{"compound": "Sc2InAl3Cd3O12", "space_group": "Cm", "system": "constrained to the Sc2InAl3Mg3O12 lattice", "method": "DFT-r2SCAN", "calculated minimum direct energy gap [eV]": 2.922}
{"compound": "TaCo2", "space_group": "Fd-3m", "method": "WC", "net magnetic moment μ [Bohr magnetons per atom]": 0.10}
{"compound": "HfPtSe4", "space_group": "P2/m", "system": "under biaxial strain of +2% in the (100) plane", "method": "DFT-HSE06", "remark": "doubtful: the k-points may have missed a band edge, or a crossing of bands", "calculated band-gap energy [eV]": 0.51}
{"compound": "Mg3Zn3SSe5", "space_group": "P3m1", "method": "DFT-PBE", "calculated minimum direct energy gap [eV]": 1.821}
{"compound": "GaAl2PAs2", "space_group": "P3m1", "system": "uniaxial [0001] strain of -1%", "method": "DFT-PBE", "E(ε) − E(0) [meV per atom]": 0.922, "uniaxial stress (tension positive) [GPa]": -1.292}
{"compound": "SbBr4", "space_group": "Imma", "system": "constrained to the SbI4 lattice", "method": "PBE+D3(BJ)", "calculated band-gap energy [eV]": 0.00}
{"compound": "MnFeAuAl", "space_group": "F-43m", "method": "MACE-MPA-0 (machine-learned potential)", "polycrystalline P-wave velocity [km/s]": 4.558, "isotropic aggregate VS [km/s]": 2.078, "Debye temperature from elastic constants [K]": 288.9}
{"compound": "ordered W0.5Mo0.5N", "space_group": "P3m1", "system": "biaxially strained by +1.5% in the (0001) plane, cell otherwise fixed", "method": "DFT (LDA)", "remark": "doubtful", "E(ε) − E(0) [meV per atom]": 11.47}